DFT results

| Crystal | Space group | Method | Magnetic moment per atom [μ_B/atom] |
|---|---|---|---|
| CaSnSiO5 | C2/c | r2SCAN meta-GGA | 0.0 |
| SrAl2Sb2O7 | R32 | r2SCAN meta-GGA | 0.0 |
| LiAsO3 | R3c | HSE06 hybrid DFT | 0.0 |
| C2H | R-3m | HSE06+D3 | 0.0 |
| zirconium lead antimonide Zr5Pb3Sb | P6_3/mcm | DFT (PBEsol) | 0.0 |
| KBa3S3Cl | R3m | vdW-DF-cx | 0.0 |
| Pt2Bi3 | P63/mmc | r2SCAN+rVV10 | 0.0 |
| Ni3GeTe2 | P63/mmc | DFT (PBEsol) | 0.0 |
| CsBOS | R3m | r2SCAN+rVV10 | 0.0 |
| Ba4PtHg3 intermetallic | P4/mmm | r2SCAN+rVV10 | 0.0 |
| K2BaSbH | P4/mmm | HSE06 hybrid DFT | 0.0 |
| calcium mercury chloride CaHgCl4 | P-1 | r2SCAN+rVV10 | 0.0 |
| actinium thorium bismuth antimonide AcThBiSb | R3m | r2SCAN+rVV10 | 0.0 |
| CuTe2Br | P2_1/c | HSE06+D3 | 0.0 |
| LiSc2H3O2 | R3m | r2SCAN meta-GGA | 0.0 |
| lithium tungsten oxide LiW4O8 | P-4 | r2SCAN meta-GGA | 0.0 |
| Ba2Ge3Te | Cmcm | r2SCAN+rVV10 | 0.0 |
| KTl4 | I4/mmm | r2SCAN meta-GGA | 0.0 |
| ordered Mg0.5Hg0.5In | I4/mmm | r2SCAN meta-GGA | 0.0 |
| nickel palladium arsenide NiPdAs | P-62m | r2SCAN meta-GGA | 0.0 |
| MoSi2-type Hf2Cu | I4/mmm | r2SCAN meta-GGA | 0.0 |
| Ba4(O2)Br6 | Cmc21 | r2SCAN+rVV10 | 0.0 |
| NaAg2 intermetallic | Fd-3m | r2SCAN meta-GGA | 0.0 |
| ordered Hg0.2Zn0.8Te | Imm2 | r2SCAN+rVV10 | 0.0 |
| mercury indium antimonide HgInSb | P6_3/mmc | r2SCAN+rVV10 | 0.0 |
| CsHBr4 | Cm | r2SCAN meta-GGA | 0.0 |
| TaICl6 | C2 | rev-vdW-DF2 | 0.0 |
| barium mercury tungsten oxide Ba2HgWO6 | R-3 | r2SCAN meta-GGA | 0.0 |
| Cd2O(SO4) | C2/m | r2SCAN+D4 | 0.0 |
| calcium tin iodide CaSnI4 | Pmma | optB86b-vdW | 0.0 |
| Hg3I | Fdd2 | r2SCAN+rVV10 | 0.0 |
| ThRhAl | P-62m | r2SCAN meta-GGA | 0.0 |